| compound | space group | functional | B0 [GPa] |
|---|---|---|---|
| triclinic SrCu₂SiS₃Se | P1 | PET-MAD-S 1.6 (machine-learned potential) | 42 |
| orthorhombic W₃VC₄ | Cmm2 | PET-MAD-S 1.6 (machine-learned potential) | 313 |